We ran r2SCAN+rVV10 on bcc Ra(110)/eulytite-type Bi₄Ge₃O₁₂(110) and found that its closest atomic contact across the interface is 2.62 Å and its interface dipole is -1.33 eV.
When D03 LaMg₃(111)/trigonal Pd₃P₂S₈(0001) is calculated with r2SCAN+rVV10, the closest atomic contact across the interface is 2.40 Å and the interface dipole is -2.12 eV.
We ran r2SCAN+rVV10 on tetragonal MnIr(110)/trigonal La₂O₃(011̄1) and found that its closest atomic contact across the interface is 1.89 Å and its interface dipole is 1.78 eV.
We ran r2SCAN+rVV10 on I41/amd Sn(100) on Pmc21 ScAlN2(100) [wurtzite (11-20)] and found that its closest atomic contact across the interface is 2.19 Å and its interface dipole is 2.09 eV.
When cubic Pd₁₃Te₃(100)/cubic AlP(100) is calculated with r2SCAN+rVV10, the closest atomic contact across the interface is 2.28 Å and the interface dipole is 0.01 eV.
We ran r2SCAN+rVV10 on Fm-3m Co(110) on Fd-3m Mg2GeO4(110) and found that its closest atomic contact across the interface is 1.89 Å and its interface dipole is -0.61 eV.
We ran r2SCAN+rVV10 on Pm-3m YMg(110) on P21/m ZrS3(001) and found that its closest atomic contact across the interface is 2.62 Å and its interface dipole is -0.84 eV.
We ran r2SCAN+rVV10 on hexagonal Pt₂B(0001)/rhombohedral LaAlO₃(112̄0) and found that its closest atomic contact across the interface is 2.07 Å and its interface dipole is 1.29 eV.
When face-centered cubic Ag(100)/monoclinic TaON(111̄) is calculated with r2SCAN+rVV10, the closest atomic contact across the interface is 2.23 Å and the interface dipole is -0.11 eV.
We ran r2SCAN+rVV10 on oP₁₀-CrB₄(001)/rhombohedral Sb₂Te₃(0001) and found that its closest atomic contact across the interface is 2.36 Å and its interface dipole is 0.22 eV.
We ran r2SCAN+rVV10 on Fm-3m Ni(100) on Cmc21 K2S3(010) and found that its closest atomic contact across the interface is 2.16 Å and its interface dipole is 1.44 eV.
We ran r2SCAN+rVV10 on R-3c Ga2O3(0001) on R-3c AlF3(10-11) and found that its closest atomic contact across the interface is 1.84 Å.